The (10-10) surface of SmPdP [P63/mmc] (ending in PdP over 2 Sm) was studied in r2SCAN meta-GGA, where its surface energy γ equals 1.55 J m-2.

Within r2SCAN meta-GGA, the (131) surface of Ag2Zr(SeO3)2F2 [Cmce] (ending in F over SeO2) is found to have a surface energy γ of 0.49 J m-2.

Within r2SCAN+U+rVV10, the (20-1) surface of V2O3(OH)2 [C2/m] (ending in half a plane of O over H) is found to have a surface energy γ of 0.80 J m-2.

Within r2SCAN meta-GGA, a (1 3 1)-oriented Sc$_{6}$Se$_{5}$S surface [No. 12] (Sc termination above Sc$_{4}$Se$_{5}$S) is found to have a surface energy γ of 0.59 J m-2.